Simulation summary

compound	system	method	remark	result
amorphous oxide with a metal composition of In:Ga:Zn = 3:1:2	O atom (bonded to 3 In and 1 Ga; 3.06 Å from the defect) at an O vacancy (charge 0; the missing O was bonded to 1 In, 1 Ga and 2 Zn; nearest metals Ga at 1.7 Å, Zn at 1.8 Å, Zn at 1.9 Å, In at 2.6 Å and Ga at 3.3 Å)	LAK on r2SCAN geometries	such values missed their lab check; a learned potential made the glass	¹⁷O quadrupole coupling C_Q (eQV_zz/h) 2.91 MHz
amorphous In-Ga oxide (In:Ga = 2:1)	O atom (bonded to 4 In; 2.72 Å from the defect) at an O vacancy holding two H (charge +2; as one H on metal and a hydroxyl; the missing O was bonded to 4 In; nearest metals In at 2.1 Å, In at 2.2 Å, In at 2.3 Å, In at 2.6 Å and In at 3.6 Å)	LAK on r2SCAN geometries	such values missed their lab check; a learned potential made the glass	¹⁷O quadrupole coupling C_Q (eQV_zz/h) -3.02 MHz
amorphous oxide with a metal composition of In:Ga:Zn = 1:1:2	O atom (bonded to 1 In and 2 Ga; 3.66 Å from the defect) at interstitial H (charge -1; as a hydroxyl; nearest metals Ga at 2.4 Å, In at 2.6 Å, Zn at 2.9 Å, Ga at 3.1 Å and Ga at 3.3 Å)	LAK on r2SCAN geometries	such values missed their lab check; a learned potential made the glass; metals trap two of the electrons, and in HSE06 such forms are almost never as stable as charge +1; includes a lasting rearrangement of the glass	¹⁷O quadrupole coupling C_Q (eQV_zz/h) 5.06 MHz
low-density amorphous InGaZnO₄ (5.24 g/cm³)	O atom (bonded to 1 In, 1 Ga and 1 Zn; to 2 In, 1 Ga and 1 Zn without the defect; 2.93 Å from the defect) at an O vacancy holding one H (charge -1; as H on metal; the missing O was bonded to 2 In and 2 Zn; nearest metals In at 1.5 Å, In at 2.1 Å, Zn at 2.5 Å, Zn at 2.6 Å and Ga at 3.9 Å)	HSE06 on r2SCAN geometries	such values missed their lab check; a learned potential made the glass; metals trap two of the electrons, and in HSE06 such forms are almost never as stable as charge +1	¹⁷O quadrupole coupling C_Q (eQV_zz/h) 3.66 MHz
amorphous Ga-Zn oxide (Ga:Zn = 2:1)	O atom (bonded to 3 Ga and 1 Zn; to 2 Ga and 1 Zn without the defect; 3.16 Å from the defect) at an O vacancy holding one H (charge -1; as H on metal; the missing O was bonded to 2 Ga and 1 Zn; nearest metals Ga at 1.4 Å, Zn at 1.5 Å, Ga at 2.1 Å, Zn at 3.1 Å and Ga at 3.3 Å)	LAK on r2SCAN geometries	such values missed their lab check; a learned potential made the glass; metals trap two of the electrons, and in HSE06 such forms are almost never as stable as charge +1	¹⁷O quadrupole coupling C_Q (eQV_zz/h) 1.51 MHz
amorphous oxide of In and Ga in the atomic ratio 1:1	O atom (bonded to 3 Ga; 2.88 Å from the defect) at an O vacancy (charge 0; the missing O was bonded to 1 In and 2 Ga; nearest metals Ga at 1.7 Å, Ga at 1.7 Å, In at 2.5 Å, In at 2.9 Å and Ga at 3.2 Å)	r²SCAN	such values missed their lab check; a learned potential made the glass	¹⁷O quadrupole coupling C_Q (eQV_zz/h) 4.72 MHz; quadrupolar asymmetry 0.15
amorphous oxide with a metal composition of In:Ga:Zn = 10:1:1	O atom (bonded to 3 In and 1 Ga; 2.88 Å from the defect) at an O vacancy holding one H (charge -1; as H on metal; the missing O was bonded to 3 In and 1 Zn; nearest metals In at 1.7 Å, In at 2.0 Å, In at 2.3 Å, In at 3.5 Å and In at 3.9 Å)	LAK on r2SCAN geometries	such values missed their lab check; a learned potential made the glass; it may ionize in a larger cell; metals trap two of the electrons, and in HSE06 such forms are almost never as stable as charge +1	¹⁷O quadrupole coupling C_Q (eQV_zz/h) -3.03 MHz
amorphous In-Ga-Zn oxide (In:Ga:Zn = 2:1:3)	O atom (bonded to 2 In and 2 Zn; to 3 In and 2 Zn without the defect; 2.69 Å from the defect) at an O vacancy (charge +2; the missing O was bonded to 1 In and 2 Zn; nearest metals Zn at 2.2 Å, Zn at 2.3 Å, In at 2.4 Å, Zn at 3.1 Å and In at 3.1 Å)	r²SCAN	such values missed their lab check; a learned potential made the glass	¹⁷O quadrupole coupling C_Q (eQV_zz/h) -2.39 MHz; quadrupolar asymmetry 0.56